Computed values

With r2SCAN+rVV10, we obtain for NiPtS₂Br₂(101̄0) (P3̄m1, #164) a surface energy of 0.83 J/m².
With r2SCAN+rVV10, we obtain for NaPaO₃ (R3̄c, #167) a density of 6.85 g/cm³, an energy above competing phases of 34 meV/atom and a cohesive energy of 6.63 eV/atom.
With r2SCAN+U, we obtain for VP2O6 (C2/c) a largest atomic moment of 2.24 μB, a magnetisation of 0.00 T and a lead of parallel spins over the best other order of -55 meV per magnetic atom.
Calculations on Cu₂MgTiO₄ (P2/m, #10) with r2SCAN+U, of the electrons alone, at long wavelengths yield a birefringence of 0.168 and a refractive index of 2.420.